r²SCAN run on Pb2STe (P-1) finished: lattice constant a = 4.414 Å, lattice constant b = 7.600 Å, lattice constant c = 7.699 Å
r²SCAN run on MoTa2W2 (R-3m), vanadium replacing tungsten, 1 out of 14 finished: lattice constant a = 4.548 Å, lattice constant c = 13.78 Å, mean distance from the doped site to its 8 nearest neighbours = 2.761 Å, change in volume per atom = -0.365 %
HSE run on GeO8Zr3 (I-42m), rhenium replacing zirconium (ReZr) (4-fold site), 1 out of 12 finished: lattice constant a = 4.989 Å, lattice constant c = 10.43 Å, mean distance from the doped site to its 4 nearest neighbours = 1.961 Å, change in volume per atom = -0.749 %
r2SCAN+rVV10 run on PdS6Ta2 (C2/m), indium replacing palladium (InPd), 1 out of 5 finished: lattice constant a = 11.97 Å, lattice constant b = 3.276 Å, lattice constant c = 10.04 Å, mean distance from the doped site to its 4 nearest neighbours = 2.520 Å, change in volume per atom = 1.159 %
HSE run on Ti2Si3C5 (I-4m2), B substituting for C (next to 2 Si and 2 Ti), 1 in 25 finished: lattice constant a = 3.155 Å, lattice constant c = 22.93 Å, mean distance from the doped site to its 4 nearest neighbours = 2.058 Å, change in volume per atom = 0.751 %
GGA-PBEsol run on AuCrPt2 (P4/mmm), copper replacing platinum (CuPt), 1 out of 16 finished: lattice constant a = 3.928 Å, lattice constant c = 3.866 Å, mean distance from the doped site to its 12 nearest neighbours = 2.743 Å, change in volume per atom = -0.508 %
r²SCAN run on Cu5MgSc4 (P4/mmm) finished: lattice constant a = 3.205 Å, lattice constant c = 16.24 Å
r²SCAN run on GaGeV4 (P4/mmm), silicon replacing germanium (Si_Ge), 1 out of 4 finished: lattice constant a = 3.148 Å, lattice constant c = 8.176 Å, mean distance from the doped site to its 10 nearest neighbours = 2.608 Å, change in volume per atom = -0.583 %
r²SCAN run on Co3Pt5 (Cmmm) finished: lattice constant a = 7.615 Å, lattice constant b = 7.708 Å, lattice constant c = 3.818 Å
r²SCAN run on Ca3PdZn8 (C2/m) finished: lattice constant a = 9.317 Å, lattice constant b = 5.376 Å, lattice constant c = 9.204 Å
r²SCAN run on AuGa4Y2Zn3 (C222), cadmium replacing gallium (CdGa) (site 1 of 3), 1 out of 12 finished: lattice constant a = 5.874 Å, lattice constant b = 5.878 Å, lattice constant c = 10.71 Å, mean distance from the doped site to its 4 nearest neighbours = 2.619 Å, change in volume per atom = 1.050 %
r²SCAN run on NiAs-type aluminum phosphide, arsenic replacing aluminum (AsAl), 1 out of 18 finished: lattice constant a = 3.594 Å, lattice constant c = 5.745 Å, mean distance from the doped site to its 6 nearest neighbours = 2.556 Å, change in volume per atom = 0.872 %
r²SCAN run on dolerophanite (Cu2O5S), phosphorus replacing oxygen (PO) (site 3 of 4), 1 out of 20 finished: lattice constant a = 9.833 Å, lattice constant b = 6.204 Å, lattice constant c = 7.688 Å, mean distance from the doped site to its nearest neighbour = 1.611 Å, change in volume per atom = 6.589 %
r²SCAN run on alpha′-Ag3In, palladium replacing indium (PdIn), 1 out of 8 finished: lattice constant a = 4.169 Å, mean distance from the doped site to its 12 nearest neighbours = 2.909 Å, change in volume per atom = -1.132 %
GGA-PBEsol run on L12 trinickel silicide, rhodium replacing silicon (RhSi), 1 out of 8 finished: lattice constant a = 3.476 Å, mean distance from the doped site to its 12 nearest neighbours = 2.497 Å, change in volume per atom = 1.260 %
r²SCAN run on nine-layer rhombohedral barium ruthenate, bismuth replacing ruthenium (BiRu) (site 1 of 2), 1 out of 6 finished: lattice constant a = 5.754 Å, lattice constant c = 23.00 Å, mean distance from the doped site to its 6 nearest neighbours = 2.307 Å, change in volume per atom = 6.790 %